Simulation summary

KMo5SeS9 in P-1 | r2SCAN meta-GGA | shear modulus of elasticity: 18 GPa | Young's modulus of elasticity: 47 GPa
intermetallic LaYCo in #71 | r2SCAN meta-GGA (remark: the magnetic order is undecided) | net spin moment: 0.00 μB per atom